{"compound": "orthorhombic CuAgS", "space_group": "Cmcm, #63", "system": "+1.5% (100) biaxial strain", "method": "PBEsol", "ΔE vs. the undeformed cell [meV atom⁻¹]": 0.933}
{"compound": "HfZr3O8", "space_group": "P-4m2", "system": "-2.4% uniaxial strain along [001], other dimensions held", "method": "PBE", "ΔE vs. the undeformed cell [meV atom⁻¹]": 6.166, "uniaxial stress σ (positive in tension) [GPa]": -7.321}
{"compound": "hexagonal ordered Ba₀.₅Sr₀.₅MnO₃", "space_group": "P6̄m2, #187", "system": "+2.4% strain along [11̄00], no Poisson relaxation", "method": "MACE-MPA-0 (machine-learned potential)", "remark": "not the ground state", "ΔE vs. the undeformed cell [meV atom⁻¹]": 3.658, "uniaxial stress σ (positive in tension) [GPa]": 3.412}
{"compound": "SnGe3Si2N8", "space_group": "Pm", "system": "+1.5% biaxial strain in the (001) plane, other dimensions held", "method": "PET-OMat-S (machine-learned potential)", "ΔE vs. the undeformed cell [meV atom⁻¹]": 5.522, "direction-averaged in-plane stress σip (positive for tension) [GPa]": 4.582}